Simulation summary

Task: estimate the CCSD(T)//ωB97X-D3(BJ) result for the gas-phase dissociation W(O)Me2 → W(O)Me + CH3 (remark: not checked against measurements; a ground state's spin is unsure).
Answer: bond dissociation energy (BDE) at 0 K 3.21 eV

Task: estimate the r2SCAN-D4//ωB97X-D3(BJ) result for the gas-phase dissociation PCl2(NEt2) → PCl2 + NEt2 (remark: not checked against measurements).
Answer: bond dissociation energy (BDE) at 0 K 2.76 eV

Task: estimate the r2SCAN-D4//ωB97X-D3(BJ) result for the gas-phase dissociation Ti(SiMe3)Cl3 → TiCl3 + SiMe3 (remark: not checked against measurements).
Answer: bond dissociation energy (BDE) at 0 K 1.89 eV

Task: estimate the PBE0-D3(BJ)//ωB97X-D3(BJ) result for the gas-phase dissociation BCl2(OMe) → BCl(OMe) + Cl (remark: not checked against measurements).
Answer: bond dissociation energy (BDE) at 0 K 5.07 eV

Task: estimate the B2GP-PLYP-D3(BJ)//ωB97X-D3(BJ) result for the reaction NiOF(g) → NiO(g) + F(g) (remark: not checked against measurements; the double hybrid and the other functionals disagree; spin-contaminated).
Answer: bond dissociation energy (BDE) at 0 K 5.59 eV

Task: estimate the B2GP-PLYP-D3(BJ)//ωB97X-D3(BJ) result for SbH2(SiH3)(g) dissociating to SbH2(g) and SiH3(g) (remark: not checked against measurements).
Answer: bond dissociation energy (BDE) at 0 K 2.44 eV

Q: What does PBE0-D3(BJ)//ωB97X-D3(BJ) give for the reaction WO2F2(g) → WO2F(g) + F(g) (remark: not checked against measurements)?
A: The bond dissociation energy (BDE) at 0 K is 5.97 eV.

Task: estimate the ωB97M-V//ωB97X-D3(BJ) result for the reaction PbOF2(g) → PbOF(g) + F(g) (remark: not checked against measurements).
Answer: bond dissociation energy (BDE) at 0 K 2.16 eV